Calculated properties

Calculations on Sc4Hf2Sn3N3 (space group C2/c) with DFT (r2SCAN) yield an EFG tensor eigenvalue Vzz for Hf of 8.15 ×10²¹ V/m², a ηQ(Hf) of 0.18, a magnitude of the Hf quadrupole coupling constant of 664 MHz and a highest pure quadrupole resonance frequency of hafnium of 142 MHz.
Calculations on AgNaPuSe₃ (space group Cmcm) with r2SCAN+rVV10 yield an EFG tensor eigenvalue Vzz for Na of 0.22 ×10²¹ V/m², a ηQ(Na) of 0.90, a magnitude of the Na quadrupole coupling constant of 0.563 MHz, a highest pure quadrupole resonance frequency of sodium of 0.317 MHz, an EFG tensor eigenvalue Vzz for Ag of -3.39 ×10²¹ V/m² and a ηQ(Ag) of 0.46.
Calculations on AsCaNi₂P (space group I4mm) with DFT (r2SCAN) yield an EFG tensor eigenvalue Vzz for P of 6.52 ×10²¹ V/m² and a ηQ(P) of 0.00.
Calculations on MgNa₄Si₂Te₆ (space group C2) with r2SCAN+rVV10 yield an EFG tensor eigenvalue Vzz for Mg of 0.47 ×10²¹ V/m², a ηQ(Mg) of 0.17, a magnitude of the Mg quadrupole coupling constant of 2.24 MHz, a highest pure quadrupole resonance frequency of magnesium of 0.668 MHz, an EFG tensor eigenvalue Vzz for Si of -2.82 ×10²¹ V/m² and a ηQ(Si) of 0.02.
Calculations on C₁₈H₁₂F₂O₆ (space group P2₁/c) with r2SCAN+rVV10 yield an EFG tensor eigenvalue Vzz for F of 27.5 ×10²¹ V/m² and a ηQ(F) of 0.16.
With r2SCAN+rVV10, we obtain for Ce₃KS₆ (space group P2₁/m) an EFG tensor eigenvalue Vzz for K of -0.17 ×10²¹ V/m², a ηQ(K) of 0.17, a magnitude of the K quadrupole coupling constant of 0.244 MHz and a highest pure quadrupole resonance frequency of potassium of 0.123 MHz.
Calculations on CaGe₂Pd₅ (space group Immm) with DFT (r2SCAN) yield an EFG tensor eigenvalue Vzz for Ca of 1.17 ×10²¹ V/m², a ηQ(Ca) of 0.81, a magnitude of the Ca quadrupole coupling constant of 1.15 MHz, a highest pure quadrupole resonance frequency of calcium of 0.229 MHz, an EFG tensor eigenvalue Vzz for Ge of 8.77 ×10²¹ V/m² and a ηQ(Ge) of 0.11.
Calculations on NbPtSe4 (space group Cm) with r2SCAN+rVV10 yield an EFG tensor eigenvalue Vzz for Nb of -6.72 ×10²¹ V/m², a ηQ(Nb) of 0.03, a magnitude of the Nb quadrupole coupling constant of 52.0 MHz and a highest pure quadrupole resonance frequency of niobium of 8.66 MHz.
With DFT (r2SCAN), we obtain for Ba₂CuGa (space group P2₁/m) an EFG tensor eigenvalue Vzz for Cu of -6.46 ×10²¹ V/m², a ηQ(Cu) of 0.13, a magnitude of the Cu quadrupole coupling constant of 34.4 MHz, a highest pure quadrupole resonance frequency of copper of 17.2 MHz, an EFG tensor eigenvalue Vzz for Ga of -5.33 ×10²¹ V/m² and a ηQ(Ga) of 0.41.
Calculations on Ca₂IrSi (space group Amm2) with DFT (r2SCAN) yield an EFG tensor eigenvalue Vzz for Si of 3.29 ×10²¹ V/m² and a ηQ(Si) of 0.82.
With DFT (r2SCAN), we obtain for kagome Fe₃Sn₂ (space group R3̄m) an EFG tensor eigenvalue Vzz for Fe of -3.39 ×10²¹ V/m² and a ηQ(Fe) of 0.36.
With r2SCAN+U+rVV10, we obtain for Br₈Co₂In (space group C2/m) an EFG tensor eigenvalue Vzz for Co of -3.59 ×10²¹ V/m², a ηQ(Co) of 0.95, a magnitude of the Co quadrupole coupling constant of 36.5 MHz, a highest pure quadrupole resonance frequency of cobalt of 7.06 MHz, an EFG tensor eigenvalue Vzz for In of 7.79 ×10²¹ V/m² and a ηQ(In) of 0.30.
With r2SCAN+rVV10, we obtain for I₆LaLiNa₂ (space group R3) an EFG tensor eigenvalue Vzz for Li of 0.00 ×10²¹ V/m², an EFG tensor eigenvalue Vzz for La of -0.65 ×10²¹ V/m², a ηQ(La) of 0.00, a magnitude of the La quadrupole coupling constant of 3.23 MHz and a highest pure quadrupole resonance frequency of lanthanum of 0.692 MHz.
With DFT (r2SCAN), we obtain for Al₈LuMn₄ (space group I4/mmm) an EFG tensor eigenvalue Vzz for Lu of 4.17 ×10²¹ V/m², a ηQ(Lu) of 0.00, a magnitude of the Lu quadrupole coupling constant of 352 MHz, a highest pure quadrupole resonance frequency of lutetium of 75.4 MHz, an EFG tensor eigenvalue Vzz for Mn of -3.18 ×10²¹ V/m² and a ηQ(Mn) of 0.29.
Calculations on Sc4GeTe3 (space group I4/mmm) with DFT (r2SCAN) yield an EFG tensor eigenvalue Vzz for Ge of -6.80 ×10²¹ V/m², a ηQ(Ge) of 0.00, a magnitude of the Ge quadrupole coupling constant of 32.2 MHz and a highest pure quadrupole resonance frequency of germanium of 5.37 MHz.
Calculations on Fr2MnF6 (space group Fm-3m) with r2SCAN+U yield an EFG tensor eigenvalue Vzz for Fr of 0.00 ×10²¹ V/m², an EFG tensor eigenvalue Vzz for Mn of 0.00 ×10²¹ V/m², an EFG tensor eigenvalue Vzz for F of 13.0 ×10²¹ V/m² and a ηQ(F) of 0.00.
With r2SCAN+rVV10, we obtain for Ba4OSe3 (space group Pmm2) an EFG tensor eigenvalue Vzz for O of -1.98 ×10²¹ V/m², a ηQ(O) of 0.45, a magnitude of the O quadrupole coupling constant of 1.23 MHz and a highest pure quadrupole resonance frequency of oxygen of 0.355 MHz.
Calculations on Na₄PaSe₈Y₃ (space group R3̄m) with r2SCAN+rVV10 yield an EFG tensor eigenvalue Vzz for Y of -0.76 ×10²¹ V/m² and a ηQ(Y) of 0.87.
Calculations on ordered Cs₀.₅K₀.₅ReO₄ (space group R3̄m) with DFT (r2SCAN) yield an EFG tensor eigenvalue Vzz for Cs of -2.87 ×10²¹ V/m², a ηQ(Cs) of 0.00, a magnitude of the Cs quadrupole coupling constant of 0.238 MHz, a highest pure quadrupole resonance frequency of cesium of 0.051 MHz, an EFG tensor eigenvalue Vzz for K of -3.15 ×10²¹ V/m² and a ηQ(K) of 0.00.
Calculations on NaO₈Se₂Tl (space group C2/m) with DFT (r2SCAN) yield an EFG tensor eigenvalue Vzz for Se of -5.96 ×10²¹ V/m² and a ηQ(Se) of 0.28.
With DFT (r2SCAN), we obtain for Ag₂GeIn₂S₆ (space group Cc) an EFG tensor eigenvalue Vzz for Ge of 1.12 ×10²¹ V/m², a ηQ(Ge) of 0.69, a magnitude of the Ge quadrupole coupling constant of 5.31 MHz and a highest pure quadrupole resonance frequency of germanium of 0.851 MHz.
Calculations on Cu₂Ge₄La₃Rh₂ (space group Immm) with DFT (r2SCAN) yield an EFG tensor eigenvalue Vzz for Rh of -3.06 ×10²¹ V/m², a ηQ(Rh) of 0.19, an EFG tensor eigenvalue Vzz for Cu of 5.85 ×10²¹ V/m², a ηQ(Cu) of 0.38, a magnitude of the Cu quadrupole coupling constant of 31.1 MHz and a highest pure quadrupole resonance frequency of copper of 15.9 MHz.
With r2SCAN+rVV10, we obtain for C8H10FN3O5 (space group P21) an EFG tensor eigenvalue Vzz for F of 28.2 ×10²¹ V/m² and a ηQ(F) of 0.02.
With DFT (r2SCAN), we obtain for Au₂HfPt₅ (space group I4/mmm) an EFG tensor eigenvalue Vzz for Hf of -5.06 ×10²¹ V/m², a ηQ(Hf) of 0.00, a magnitude of the Hf quadrupole coupling constant of 412 MHz and a highest pure quadrupole resonance frequency of hafnium of 88.3 MHz.
Calculations on TlNO2 (space group P3121) with DFT (r2SCAN) yield an EFG tensor eigenvalue Vzz for Tl of 1.62 ×10²¹ V/m², a ηQ(Tl) of 0.79, an EFG tensor eigenvalue Vzz for N of -11.4 ×10²¹ V/m², a ηQ(N) of 0.29, a magnitude of the N quadrupole coupling constant of 5.64 MHz and a highest pure quadrupole resonance frequency of nitrogen of 4.64 MHz.
Calculations on Ca₂Cu₁₅Ga₂ (space group R3̄m) with DFT (r2SCAN) yield an EFG tensor eigenvalue Vzz for Ca of 0.77 ×10²¹ V/m², a ηQ(Ca) of 0.00, a magnitude of the Ca quadrupole coupling constant of 0.761 MHz, a highest pure quadrupole resonance frequency of calcium of 0.163 MHz, an EFG tensor eigenvalue Vzz for Ga of -2.26 ×10²¹ V/m² and a ηQ(Ga) of 0.00.
With r2SCAN+rVV10, we obtain for ordered InSb₀.₂₅As₀.₇₅ (space group P4̄3m) an EFG tensor eigenvalue Vzz for In of -0.82 ×10²¹ V/m², a ηQ(In) of 0.00, a magnitude of the In quadrupole coupling constant of 15.3 MHz, a highest pure quadrupole resonance frequency of indium of 2.55 MHz, an EFG tensor eigenvalue Vzz for Sb of 0.00 ×10²¹ V/m² and an EFG tensor eigenvalue Vzz for As of 3.03 ×10²¹ V/m².
With DFT (r2SCAN), we obtain for Bi₃SbTi₂ (space group Fmm2) an EFG tensor eigenvalue Vzz for Ti of -3.12 ×10²¹ V/m², a ηQ(Ti) of 0.10, a magnitude of the Ti quadrupole coupling constant of 18.6 MHz, a highest pure quadrupole resonance frequency of titanium of 3.99 MHz, an EFG tensor eigenvalue Vzz for Sb of -18.6 ×10²¹ V/m² and a ηQ(Sb) of 0.68.
With DFT (r2SCAN), we obtain for In₃La₁₀Sn₃ (space group P6̄2m) an EFG tensor eigenvalue Vzz for In of 4.30 ×10²¹ V/m², a ηQ(In) of 0.93, a magnitude of the In quadrupole coupling constant of 80.3 MHz, a highest pure quadrupole resonance frequency of indium of 12.4 MHz, an EFG tensor eigenvalue Vzz for Sn of -7.27 ×10²¹ V/m² and a ηQ(Sn) of 0.98.
Calculations on BaIrZn₃ (space group Pm3̄m) with DFT (r2SCAN) yield an EFG tensor eigenvalue Vzz for Ba of 0.00 ×10²¹ V/m², an EFG tensor eigenvalue Vzz for Ir of 0.00 ×10²¹ V/m², an EFG tensor eigenvalue Vzz for Zn of -13.9 ×10²¹ V/m², a ηQ(Zn) of 0.00, a magnitude of the Zn quadrupole coupling constant of 41.1 MHz and a highest pure quadrupole resonance frequency of zinc of 12.3 MHz.
With r2SCAN+rVV10, we obtain for ordered AuI₀.₇₅Cl₀.₂₅ (space group Cmm2) an EFG tensor eigenvalue Vzz for Cl of -17.3 ×10²¹ V/m², a ηQ(Cl) of 0.37, a magnitude of the Cl quadrupole coupling constant of 34.3 MHz and a highest pure quadrupole resonance frequency of chlorine of 17.5 MHz.
Calculations on AlCu₂MnTe₄ (space group I4̄2m) with r2SCAN+rVV10 yield an EFG tensor eigenvalue Vzz for Te of 13.7 ×10²¹ V/m² and a ηQ(Te) of 0.14.